{"compound": "one Bi atom on free-standing monolayer 1H-MoS2 with a 21.8° tilt boundary of pentagons and heptagons, with Mo-Mo bonds", "system": "where it lands", "method": "r2SCAN+rVV10", "shortest Bi-S distance [Å]": 2.77}